DFT results

the gas-phase silylation RhCl(CO)2 + Si2H6 → Rh(SiH3)(CO)2 + SiH3Cl was studied in ωB97X-D3(BJ), where its R_Rh–Cl (reacting bond in reactant 1) equals 2.24 angstrom, its MBO(Rh–Cl) for the reacting bond in the first reactant equals 0.84, its Hirshfeld partial charge on the Rh atom of the first reactant equals 0.27 e, its length of the reacting Si–Si bond in the second reactant equals 2.33 angstrom, its MBO(Si–Si) for the reacting bond in the second reactant equals 0.95 and its Hirshfeld charge q(Si) at the reaction centre of the second reactant equals 0.2 e.